Simulation summary

Within Boltzmann equation in r2SCAN, with Ga's mass set to 26, MgGa₂SiN₄ (space group I-42m) (temperature: 300, grain: 20, mass of: Ga, mass: 26.0) is found to have a mean phonon thermal conductivity κ_ph for 20 nm grains at room temperature from the Boltzmann transport equation with r2SCAN force constants and an altered mass for one atomic species of 18.11 W m-1 K-1.
BaZnCl4 (space group Pnna) was studied in phonons at Γ and the response to a field (r2SCAN+rVV10), where its low-frequency dielectric constant used as input to AMSET equals 6.6 and its effective polar phonon energy equals 21 meV.
Sr₆YMn(BO₃)₆ (space group P-1) (temperature: 300) was studied in Boltzmann equation in the hybrid HSE06 (remark: without scattering by spins), where its orientationally averaged κ_ph at room temperature from the BTE with HSE06 force constants equals 1.56 W m-1 K-1, its lowest principal lattice thermal conductivity (LTC) at room temperature from an HSE06 phonon BTE calculation equals 1.43 W m-1 K-1 and its ratio of κ_L along the most conductive direction to that along the least conductive at room temperature (Boltzmann transport, HSE06) equals 1.20.
Within r²SCAN, Hf₃PtN (space group Cmcm) (remark: without scattering by electrons; metallic, and in good metals electrons carry most of the heat; the lattice part leaves out scattering by electrons, so may be too high) is found to have a r2SCAN-BTE κ_l ∥ a at room temperature of 6.83 W m-1 K-1, a b-axis κ_l at room temperature obtained by solving the BTE with the r²SCAN functional of 4.17 W m-1 K-1, a c-axis lattice thermal conductivity at room temperature from the Boltzmann transport equation with r2SCAN of 6.44 W m-1 K-1, an isotopically pure average lattice thermal conductivity at room temperature (r2SCAN, BTE) of 5.87 W m-1 K-1 and a lattice thermal conductivity along the most conductive direction at room temperature (BTE, r2SCAN) of 6.83 W m-1 K-1.
Within r2SCAN+rVV10, the (100) surface of Cu2GaAlS4 (space group I-4) is found to have a specific surface energy of 1.16 J m⁻².
Within r2SCANh, BaNb₆O₁₆ (space group Amm2) is found to have a calculated band gap of 2.92 eV.
MgZr2N (space group R-3m) was studied in r²SCAN, where its width of the hyperbolic energy window equals 0.00 eV, its CIELAB chroma equals 11, its lightness in CIE L*a*b* colour space equals 80, its CIELAB a* equals -2, its yellowness (b*) equals 11 and its minimum plasma energy over polarizations equals 3.27 eV.
The (1 1 0) facet of Ca₃SnTe₄ (space group P4/mmm) was studied in r²SCAN, where its specific surface energy equals 0.30 J m⁻².
Within r2SCAN+U, Na₃TlFe₂O₆ (space group C2/m) is found to have a bulk elastic modulus of 112 GPa.
Ba5Nb3O13 (space group P63/m) was studied in GGA-PBEsol, where its maximum local magnetic moment equals 0.89 μ_B, its magnetisation μ_0M equals 0.00 T and its energy of the lowest non-ferromagnetic order relative to the ferromagnetic state equals -4 meV per magnetic atom.
Within r²SCAN, Ho₄Mn₃RuSi₄ (space group Pm) (remark: 4f moments left out) is found to have a maximum local magnetic moment of 3.77 μ_B, a magnetisation μ_0M of 0.00 T, a modulus of the electron spin polarization P(E_F) of 0.00 % and an energy of the lowest non-ferromagnetic order relative to the ferromagnetic state of -85 meV per magnetic atom.
Within HSE06 with spin-orbit coupling where it matters, over all directions, Ca₃Ge₂P₄ (space group P2₁/c) is found to have a CBM effective mass of 0.56 m0.
Within r²SCAN, Pt₂NiGe (space group P4/mmm) is found to have a modulus of elasticity in shear of 75 GPa and a Young's modulus E of 201 GPa.
Within r2SCAN+rVV10 with the gap of HSE06, with independent particles, CuGaGeS₄ (space group I-4) is found to have a 365 nm k value of the film of 0.82 and an index of refraction of the film at 365 nm of 3.28.
Pd₇AuAs₂ (space group I4/mmm) was studied in r²SCAN, where its modulus of elasticity in shear equals 36 GPa and its Young's modulus E equals 100 GPa.
Cu(IO3)2 (space group P21) was studied in r2SCAN+U+rVV10, where its modulus of elasticity in shear equals 23 GPa and its Young's modulus E equals 58 GPa.
NaCaTiTaO₆ (space group Pc) was studied in r2SCAN+rVV10, where its formation energy from the elements equals -3.21 eV atom⁻¹.
Within r²SCAN, ZnIn₂GeN₄ (space group I-42m) is found to have a bulk elastic modulus of 158 GPa.
Within r²SCAN, Nb₃Al₂N (space group P4₁32) is found to have an average volume per atom of 14.5 Å^3/atom.
Within Boltzmann equation in r2SCAN+rVV10, CaMg₅Sb₄ (space group P-3m1) is found to have a r2SCAN BTE coherent share of κ_lat at room temperature of 8.82 %, a ratio of κ_L in the most conductive direction to that in the least conductive at room temperature (Boltzmann transport, r²SCAN) of 1.04, a smallest principal value of the lattice thermal conductivity tensor at room temperature from the Boltzmann transport equation with r²SCAN of 1.78 W m-1 K-1, a mean ratio of phonon line width to phonon frequency at room temperature (DFT-BTE, r2SCAN) of 3.73 % and a direction-averaged lattice contribution to the thermal conductivity at room temperature from Boltzmann transport theory at the r2SCAN level of 1.81 W m-1 K-1.
Within r2SCAN+U, Y₂CrO₆ (space group I-42m) is found to have a ρ of 4.45 g/cm^3 and a signed distance to the hull of all other phases (positive above) of 8 meV/atom.
Ba₂HfO₄ (space group I4/mmm) was studied in r²SCAN, where its average volume per atom equals 16.7 Å^3/atom.
Within r²SCAN, MgCd₂ZnO₄ (space group Imma) is found to have a ρ of 6.98 g/cm^3, a signed distance to the hull of all other phases (positive above) of 77 meV/atom and a cohesive energy per atom of 3.79 eV atom⁻¹.
SrCdZn2O4 (space group I-42m) (temperature: 300) was studied in Boltzmann equation in PET-MAD, on a structure that the potential relaxed and DFT didn't, where its isotropic average of the lattice thermal conductivity κ_l at room temperature from MLP-based BTE calculations equals 6.02 W m-1 K-1, its lattice thermal conductivity along the most conductive direction at room temperature from the Boltzmann transport equation with a machine-learned potential equals 6.95 W m-1 K-1, its lowest directional lattice thermal conductivity at room temperature from the Boltzmann transport equation with a machine-learning interatomic potential equals 4.15 W m-1 K-1, its κ_L,max/κ_L,min at room temperature (MLIP, BTE) equals 1.67, its mean phonon thermal conductivity κ_ph at room temperature for isotopically pure material (Boltzmann transport, machine-learned force field) equals 6.11 W m-1 K-1 and its mode-averaged relative phonon linewidth ⟨Γ/ω⟩ (MLFF + BTE, 300 K) equals 2.50 %.